With r²SCAN+rVV10, we obtain for the band of the bend of OH bonded to Si (mixed with the Si-O stretch of OH bonded to Si; motion of the slab's own bonds; one mode per cell) at the reacting site before the step O-H* + GaMe3 → O-GaMe2* + CH4 on α-cristobalite SiO2(101) with 4.9 single silanols per nm² (1.6 nm² cell) (remark: not checked against measurements) an infrared intensity per cell for polarization perpendicular to the surface of 2.2 km/mol. With rev-vdW-DF2, we obtain for the band of the antisymmetric stretch of H bonded to Ge and Si (one mode per cell) at the reacting site after the step Ge2H6(g) → Ge2H5* + H* (at the two atoms of one dimer (bare Si and bare Ge)) on clean Si(001)-(2×1) surface (2.4 nm² cell) (remark: not checked against measurements; the product may have lower forms) an infrared intensity per cell for polarization perpendicular to the surface of 120 km/mol. Calculations on the band of the symmetric Si-C stretch of CH3 bonded to Si (one mode per cell) at the reacting site before the step O-H* + O-SiMe2(NMe2)* → (O)2SiMe2* + HNMe2 (earlier: SiMe2(NMe2)2 binds at O-H and loses NMe2 as HNMe2) on a-InGaZnO4 (6.9 OH/nm²) (1.2 nm² cell) with DFT-PBEsol (remark: not checked against measurements; one small patch, and a learned potential made the glass) yield an infrared intensity per cell for polarization perpendicular to the surface of 5.5 km/mol.